First-principles data

Formula  Case  Method  Remark  Clean-wall barrier for an equal wall area [eV]
Y in place of Hf paired with a vacancy of O at the 180° domain wall on (110) in polar orthorhombic (Pca21) HfO2  with the tetragonal pattern reversed and the polar layers in register, charge +1, defect at (0, 0, 0) and (0.25, -0.25, 0.25) of the non-polar parent's cell, 3-fold O site, one defect per 73 Å² of wall, wall moving with oxygen crossing the cation plane  LDA on r2SCAN+rVV10 geometries  not checked against measurements; depends on the cell's width  0.271
Y in place of Zr paired with a vacancy of O at the 180° domain wall on (010) in polar orthorhombic (Pca21) ZrO2  with the tetragonal pattern kept and the polar layers in register, charge +1, defect at (0, 0, 0) and (0.25, -0.25, -0.25) of the non-polar parent's cell, 3-fold O site, one defect per 54 Å² of wall, wall moving with oxygen staying in its cation tetrahedron  LDA on r2SCAN+rVV10 geometries  not checked against measurements  0.174
polar orthorhombic Pca2₁ HfO₂ with La on an Hf site paired with a vacant O site at the 180° domain wall on (100)  with the tetragonal pattern kept and the polar layers in register, charge +1, defect at (0.5, 0, 0.5) and (0.25, -0.25, 0.75) of the non-polar parent's cell, 3-fold O site, one defect per 51 Å² of wall, wall moving with oxygen staying in its cation tetrahedron  PBEsol on r2SCAN+rVV10 geometries  not checked against measurements; depends on the cell's width  0.321
Sr in place of Hf paired with a vacancy of O at the 180° domain wall on (010) in polar orthorhombic (Pca21) HfO2  with the tetragonal pattern kept and the polar layers in register, charge 0, defect at (0, 0, 0) and (0.25, -0.25, 0.25) of the non-polar parent's cell, 3-fold O site, one defect per 53 Å² of wall, wall moving with oxygen staying in its cation tetrahedron  PBEsol on r2SCAN+rVV10 geometries  not checked against measurements  0.234
vacant O site at the 180° domain wall lying in the (010) plane of the polar o-phase (Pca2₁) of HfO₂  with the tetragonal pattern reversed and the polar layers in register, which is locally Pbca, at +1% biaxial strain across the polar axis, charge +2, defect at (0.25, 0.25, 0.25) of the non-polar parent's cell, 4-fold O site, one defect per 53 Å² of wall, wall moving with oxygen crossing the cation plane  PBEsol on r2SCAN+rVV10 geometries  not checked against measurements  0.836
N in place of O at the 180° domain wall on (010) in polar orthorhombic (Pca21) HfO2  with the tetragonal pattern reversed and the polar layers in register, which is locally Pbca, charge -1, defect at (0.25, 0.25, 0.25) of the non-polar parent's cell, 4-fold O site, one defect per 53 Å² of wall, wall moving with oxygen staying in its cation tetrahedron  PBEsol on r2SCAN+rVV10 geometries  not checked against measurements  1.937